Calculated properties

PBE run on Pt3PdSi4 (Pm), -2.4% biaxial strain in the (001) plane, other dimensions held (remark: doubtful) finished: strain energy Es = 21.89 meV atom⁻¹
LDA run on ZnPbS2 (Pmmn) (remark: without LO-TO splitting) finished: highest phonon wavenumber at q = 0 (without LO–TO splitting) = 289 1/cm